Calculated properties

transition-state theory on optB88-vdW//r2SCAN+rVV10 predicts that the reaction O-H* + Ru(C6H6)(chd) → O-Ru(chd)(C6H6·H)* (Ru(C6H6)(chd) = (benzene)(1,3-cyclohexadiene)ruthenium) on Cu2O(100) with bridging OH at an areal density of 5.6/nm², standing in for copper's native oxide (lateral cell area 1.43 nm², under 10 Pa of gas) (remark: r2SCAN+rVV10 missed its lab check on sticking probabilities; a lower path may exist; the product can fall back, so it assumes a further step that takes 1 s; with estimated vibrations) has a log10 of the net rate per site in s⁻¹ at 150 °C, for this reaction in the absence of competing ones of -15.9, a log10 of the net rate per site in s⁻¹ at 250 °C, for this reaction in the absence of competing ones of -15.5, a log10 of the net rate per site in s⁻¹ at 350 °C, for this reaction in the absence of competing ones of -15.1 and a log10 of the net rate per site in s⁻¹ at 450 °C, for this reaction in the absence of competing ones of -14.8. HISS predicts that an O vacancy with added S near the interface of amorphous Al2O3 on amorphous InGaZn4O7 (0.1 Å into the amorphous Al2O3 from interface 1) (remark: one site in one model; a nearby site is lower; a lower state of another sort isn't counted; a lower structure may be missing; the defect moves or rebonds away from this site; its depth differs with its charge; not checked against measurements) has a sulfur binding energy (positive when bound, relative to the free atom) for a charge-conserving reaction at q = +2 of 2.40 eV, an Eb(S) at EF = EV of a-InGaZn4O7 (vs. free S atom, Eb > 0 means bound) of 5.05 eV and an E_bind of S (isolated-atom reference, positive = stable against loss of the atom), EF at mid-gap of amorphous InGaZn4O7 of 2.40 eV. r2SCAN+rVV10 predicts that a 6-atom iridium nucleus on the clean α-Al2O3(0001) surface (energetically preferred flat adsorption geometry) (remark: the flat form isn't level) has a shortest Ir-Ir bond length in the cluster of 2.36 Å, a shortest adsorbate–O(surface) distance of 2.08 Å, a qB(cluster) of -0.65 e, a Hirshfeld-partitioned net spin moment on the supported cluster of 3.8 μB and a binding energy of the cluster to the surface, relative to the free cluster in the same frozen geometry (positive if bound) of 8.19 eV. r2SCAN meta-GGA gives the (-122) twin interface in monoclinic HfO2 (remark: not checked against measurements) a separation energy of 2.41 J/m2. LAK on r2SCAN geometries predicts that an In atom (bonded to 5 O; 3.75 Å from the defect) at an O vacancy (charge 0; the missing O was bonded to 1 In and 2 Ga; nearest metals Ga at 1.5 Å, In at 1.7 Å, Ga at 2.5 Å, Zn at 3.3 Å and In at 3.4 Å) in amorphous InGaZnO4 of low density (5.53 g/cm³) (remark: such values missed their lab check, which had only other elements; a learned potential made the glass) has an indium-115 quadrupolar coupling C_Q of -193 MHz. transition-state theory on optB88-vdW//r2SCAN+rVV10 predicts that the reaction O-H* + Ru(C6H6)(chd) → O-Ru(C6H6)(chd·H)* (Ru(C6H6)(chd) = (benzene)(1,3-cyclohexadiene)ruthenium) at a full inhibitor layer of bis(dimethylamino)dimethylsilane (bound by SiMe2(NMe2)2 + H* → SiC4H12N* + C2H7N; 0.7 per nm²) on methylated a-SiO2 slab modeling SiOCH, bearing 2.8 Si-CH3 groups and 1.4 OH groups per nm² (lateral cell area 1.45 nm², under 10 Pa of gas) (remark: not checked against measurements; a spectator ligand has slipped on or left its metal; one patch of a glass that a learned potential made; the slab may have a lower form; with estimated vibrations) has a log10 of the net rate per site in s⁻¹ at 150 °C, for this reaction in the absence of competing ones of -16.8, a log10 of the net rate per site in s⁻¹ at 250 °C, for this reaction in the absence of competing ones of -14.1 and a log10 of the net rate per site in s⁻¹ at 350 °C, for this reaction in the absence of competing ones of -12.9. HSE06 on r2SCAN+rVV10 geometries gives ZB Al0.83Sc0.17N containing 4.17% gadolinium (cation basis) (fully relaxed, single Al38Sc8Gd2N48 SQS) (remark: not checked against measurements) an energy relative to the wurtzite phase of 85.4 meV per formula unit. LAK on r2SCAN geometries predicts that an O atom (bonded to 2 In and 1 Ga; 2.51 Å from the defect) at an O vacancy (charge 0; the missing O was bonded to 1 In, 2 Ga and 1 Zn; nearest metals In at 1.7 Å, Ga at 2.0 Å, Zn at 2.1 Å, Ga at 2.2 Å and In at 3.7 Å) in amorphous In-Ga-Zn oxide (In:Ga:Zn = 3:1:2) (remark: such values missed their lab check; a learned potential made the glass; it may ionize in a larger cell; the sign means little, as η is near 1) has a ¹⁷O QCC (C_Q) of 3.72 MHz. transition-state theory on rev-vdW-DF2//r2SCAN+rVV10 gives the reaction C3H8ClSi* + H2O → SiMe3Cl + OH* at a full inhibitor layer of chlorotrimethylsilane (bound by SiMe3Cl → SiC3H8Cl* + ½ H2; 1.9 per nm²) on pristine Ru(0001) (lateral cell area 1.57 nm², under 10 Pa of gas) (remark: r2SCAN+rVV10 missed its lab check on layers' densities and losses; a barrierless path may exist; some of the layer's molecules broke further as it was packed; the loss may only thin the layer; the reference surface relaxed to a lower form; the surface rearranged as it relaxed) a log10 of the net rate per site in s⁻¹ at 150 °C, for this reaction in the absence of competing ones of -9.0, a log10 of the net rate per site in s⁻¹ at 250 °C, for this reaction in the absence of competing ones of -7.1, a log10 of the net rate per site in s⁻¹ at 350 °C, for this reaction in the absence of competing ones of -5.8 and a log10 of the net rate per site in s⁻¹ at 450 °C, for this reaction in the absence of competing ones of -4.9. r2SCAN+rVV10 on rescaled r2SCAN geometries predicts that O trapped at a vacancy of Sc in Al3Sc (Pm-3m) (O next to 3 Al) (remark: not checked against measurements) has a binding energy Eb between the vacancy and the O interstitial (zero-point vibrations omitted, positive if binding is favourable) of 0.24 eV and an O–vacancy binding energy (relative to interstitial O, positive for attraction, with r2SCAN ZPE correction) of 0.24 eV. B3LYP-D4/C-PCM predicts that the first transition state in the aqueous cleavage of the Si-O bond of Si(OH)2F-OH by HF2⁻ (3 further explicit waters, etchant at 1 mol/L, associative path; at this point: Si-F forms and H transfer) has a Si–O(leaving group) distance of 1.646 Å, an imaginary-mode frequency νi (magnitude) of 175 1/cm, an incipient Si–F bond length of 2.270 Å and an attack angle relative to the bond to the leaving group of 80 deg. transition-state theory on r2SCAN+rVV10 gives H2 adsorbed on pristine Mo(110) (simulation cell cross-section 1.12 nm²) an Arrhenius activation energy for molecular desorption (250 °C) of 0.45 eV, a log10 of the frequency factor for molecular desorption in s⁻¹ at 250 °C of 14.5, a log10 of the first-order rate constant for molecular desorption in s⁻¹ at 150 °C of 9.2, a log10 of the first-order rate constant for molecular desorption in s⁻¹ at 250 °C of 10.2, a log10 of the first-order rate constant for molecular desorption in s⁻¹ at 350 °C of 10.9 and a log10 of the first-order rate constant for molecular desorption in s⁻¹ at 450 °C of 11.4. DFT (PBEsol) predicts that monoclinic (P21/c) HfO2 with La on 9.38% of the cation sites and P on 9.38% of the cation sites (stress-free, one quasi-random Hf26La3P3O64 cell) has an average clamped static dielectric constant of 20.0, a minimum principal value of the static relative permittivity tensor at fixed strain of 17.3, a middle principal static relative permittivity at fixed strain of 20.0 and a highest principal component of the static clamped-strain permittivity of 22.8. PBE0-D4//rev-vdW-DF2 gives solid C3H9B (SMILES CB(C)C) (molecular crystal in the C2/c structure, primitive cell of 4 formula units) (remark: the same calculation in rev-vdW-DF2 missed its lab check on differences between like compounds; melting and decomposition are ignored; the volume may be wrong, to judge by measurements) a log10 of the vapor pressure in Pa at -175 °C of -1.6, a log10 of the vapor pressure in Pa at -125 °C of 3.6, a log10 of the vapor pressure in Pa at -75 °C of 6.1, a log10 of the vapor pressure in Pa at 25 °C of 8.5 and a temperature giving 1 Torr saturation vapor pressure over the solid of 129 K. HSE06 on r2SCAN+rVV10 geometries gives a rutile TiO2 supercell (16 formula units) with 1 Sc and 1 Ta substituting for Ti atoms (lowest arrangement found, stress-free, space group Fmm2) (remark: not checked against measurements; its symmetry isn't settled) a calculated bandgap of 3.4 eV. RPBE-D3//r2SCAN+rVV10 gives CoCp2 adsorbed on 4H-SiC(0001), with one OH on each top Si atom (molecularly adsorbed at 1.02 per nm²) (remark: not checked against measurements; the gap nearly closes, so it's sensitive to the cell and method; an idealized termination) an energy of adsorption, negative when adsorption is favorable of -0.52 eV. transition-state theory on rev-vdW-DF2//r2SCAN+rVV10 predicts that the reaction [C4H10O3P]* + MoCl5 → Cl* + [C4H10O3P]MoCl4* at a full inhibitor layer of butylphosphonic acid (bound by BuPO3H2 → PC4H10O3* + ½ H2; 5.4 per nm²), less one molecule per cell, on bare W(110) (1.48 nm² cell, gas at 10 Pa) (remark: not checked against measurements; from a constrained structure, not a true saddle; the adsorbed precursor is ionized, so this holds only at about one per cell; the reference layer relaxed to a lower form; the top may be a constrained point on the way into the layer; with estimated vibrations) has an activation energy of the reaction from the adsorbed state, from the local Arrhenius slope at 400 °C of 0.54 eV, a log10 k_fwd (k_fwd in s⁻¹, adsorbed reactant) at 400 °C of 7.3 and a lg(rf / s⁻¹) per site, reverse reaction excluded, T = 400 °C of 4.1. r2SCAN-D4//ωB97X-D3(BJ) predicts that the gas-phase dissociative electron attachment e⁻ + AlCl2(Me-amd) → AlCl2⁻ + Me-amd (Me-amd: N,N'-dimethylacetamidinato) (remark: not checked against measurements) has a thermodynamic threshold energy at 0 K of 2.96 eV. r2SCAN meta-GGA predicts that Sc-doped m-HfO2 (P21/c), 6.25 cat% Sc, with 1.56% compensating O vacancies (in-plane lattice fixed to the polar phase's (111) plane at +1% biaxial strain, most stable orientation of this phase, one Hf30Sc2O63 special quasirandom structure) (remark: not checked against measurements) has a min(apc, bpc, cpc) of 4.929 Å, a middle pseudocubic lattice parameter of 5.090 Å and a length of the longest pseudocubic cell edge of 5.281 Å. RPBE on rescaled r2SCAN geometries predicts that one O atom captured by the Hf monovacancy in hafnium nitride (Fm-3m, no. 225) (O uptake from H2O with H2 evolution, at a site bordered by 3 Hf and 4 N, counting the cost of creating the vacancy by moving one Hf to its elemental phase) (remark: not checked against measurements; a site further from the vacancy may bind it more) has an energy of solution ΔE_sol (ZPE not included) of 3.12 eV and a solution energy E_sol with r²SCAN ZPE of 2.94 eV. transition-state theory with Eckart tunneling on ωB97M-V//ωB97X-D3(BJ) predicts that the reaction CrO2Cl2(g) + SiH4(g) → CrO2(SiH3)Cl(g) + HCl(g) (remark: not checked against measurements; a lower saddle may exist) has a log₁₀ of the second-order rate constant (cm³ molecule⁻¹ s⁻¹) in the infinite-pressure limit at 100 °C of -35.0, a log₁₀ of the second-order rate constant (cm³ molecule⁻¹ s⁻¹) in the infinite-pressure limit at 200 °C of -30.4, a log₁₀ of the second-order rate constant (cm³ molecule⁻¹ s⁻¹) in the infinite-pressure limit at 300 °C of -27.3 and a log₁₀ of the second-order rate constant (cm³ molecule⁻¹ s⁻¹) in the infinite-pressure limit at 400 °C of -25.1. DFT (PBEsol) predicts that complex of one Nb atom on an Si site and one Si vacancy in niobium disilicide (P6_222, no. 180) (remark: the same calculation in r2SCAN missed its lab check on diffusion in compounds) has an effective E_f of the defect in stoichiometric material at 300 °C of 4.35 eV. r2SCAN+rVV10 gives an Ir(100) substrate with a pseudomorphic Pd coating (remark: this method missed its lab check on wetting; this method wrongly makes the bulk metal magnetic) an energy per atom to add ML 1, referenced to strain-free bulk metal (negative if wetting) of -0.55 eV, a film growth energy per atom for monolayer 2, referenced to the relaxed bulk metal of -0.03 eV, a film growth energy per atom for monolayer 3, referenced to the relaxed bulk metal of 0.06 eV and a difference in surface energy between the 1 ML-covered and clean substrate, film atoms referenced to the bulk metal of -1.21 J/m2. r2SCAN meta-GGA gives an O atom (bonded to 1 In, 1 Ga and 1 Zn; to 1 In, 1 Ga and 2 Zn without the defect; 2.60 Å from the defect) at interstitial H (charge -1; as a hydroxyl; nearest metals Zn at 2.2 Å, Zn at 2.4 Å, Zn at 2.4 Å, Ga at 2.6 Å and In at 2.9 Å) in amorphous mixed oxide of indium, gallium and zinc in the atomic proportions 1:1:4 (remark: such values missed their lab check; a learned potential made the glass; it may ionize in a larger cell; metals trap two of the electrons, and in HSE06 such forms are almost never as stable as charge +1) a ¹⁷O QCC (C_Q) of 4.45 MHz and a quadrupole asymmetry parameter η of 0.34.